DFT results

| crystal | symmetry | method | remark | mixing energy relative to ZrPdAg and ZrPdLi in the I4mm structure [meV per atom] |
|---|---|---|---|---|
| Zr4Pd4Li3Ag | Imm2 | r2SCAN | doubtful: the cell and its end members may not have kept one structure | -11.71 |
| Zr4Pd4LiAg3 | Imm2 | PBEsol | doubtful: the cell and its end members may not have kept one structure | -9.503 |